Crystal & Space group & System & Functional & Result \\
\hline
BaSrMgAsP & Cmc21 & at 600 K & r2SCAN+rVV10 & frequency below which heat is carried (50%) 41 cm-1; frequency below which heat is carried (90%) 130 cm-1 \\
KNaNbOF5 & Pna2_1 & - & r2SCAN & rms displacement at 298 K (F, a) 0.153 Å; rms displacement at 298 K (F, b) 0.150 Å; rms displacement at 298 K (F, c) 0.142 Å \\
LiNbO3-type nickel titanium trioxide & - & at 300 kelvin & r2SCAN+U & cubic forces at classical thermal displacements percent of harmonic 15; four phonon percent of heat carrying phonons scattering 4; tunnelling percent of conductivity 3 \\
ZnGa2Te2Se2 & C2 & - & r2SCAN+rVV10 and r2SCAN & elastic constant (C11) 95.1 GPa; elastic constant (C12) 32.7 GPa; elastic constant (C13) 12.2 GPa; elastic constant (C22) 61.2 GPa; elastic constant (C23) 32.2 GPa; elastic constant (C33) 70.7 GPa \\